DFT results

When HfRhCu4 in F-43m is calculated with r²SCAN, the wavelength of the dip in R(λ) is 410 nm and the reflectance at the dip is 48 %. When the Ba-Tl-Bi compound BaTlBi in P3m1 is calculated with r2SCAN+rVV10, the mean Ba Bader volume is 30.1 Å^3, the mean Tl Bader volume is 35.4 Å^3 and the mean Bi Bader volume is 46.7 Å^3.